First-principles data

Ni3BIO8 (space group R-3m) / r²SCAN+U / largest atomic magnetic moment 1.69 Bohr magnetons / μ_0M_s 0.00 T / energetic preference for ferromagnetism over the lowest-lying alternative ordering -3 meV per magnetic atom
VTe$_{2}$ (space group Pa$\bar{3}$) / r²SCAN+rVV10 / largest atomic magnetic moment 2.55 Bohr magnetons / μ_0M_s 0.45 T / energetic preference for ferromagnetism over the lowest-lying alternative ordering 22 meV per magnetic atom
Ni$_{12}$AlO$_{26}$ (space group R$\bar{3}$) / r²SCAN / largest atomic magnetic moment 0.04 Bohr magnetons / μ_0M_s 0.03 T / magnitude of the spin polarization at the Fermi level 53 %
AuRuO$_{2}$ (space group Cmc2$_{1}$) / r²SCAN / largest atomic magnetic moment 0.86 Bohr magnetons / μ_0M_s 0.00 T / magnitude of the spin polarization at the Fermi level 0.00 %
CuGeO$_{3}$ (space group Pnma) / r²SCANh / largest atomic magnetic moment 0.72 Bohr magnetons / μ_0M_s 0.00 T / energetic preference for ferromagnetism over the lowest-lying alternative ordering -27 meV per magnetic atom
Fe$_{4}$ZnAl$_{5}$ (space group P4/m) / r²SCAN (remark: the magnetic order is undecided) / largest atomic magnetic moment 2.05 Bohr magnetons / μ_0M_s 0.00 T / magnitude of the spin polarization at the Fermi level 0.00 % / energetic preference for ferromagnetism over the lowest-lying alternative ordering -2.5 meV per magnetic atom
ScCoNi4 (space group F-43m) / r²SCAN / largest atomic magnetic moment 1.89 Bohr magnetons / μ_0M_s 0.52 T / magnitude of the spin polarization at the Fermi level 72 % / energetic preference for ferromagnetism over the lowest-lying alternative ordering 88 meV per magnetic atom
Mn$_{3}$AlAs$_{3}$ (space group P2$_{1}$/m) / r²SCAN+rVV10 / largest atomic magnetic moment 3.84 Bohr magnetons / μ_0M_s 0.00 T / magnitude of the spin polarization at the Fermi level 0.00 % / energetic preference for ferromagnetism over the lowest-lying alternative ordering -41 meV per magnetic atom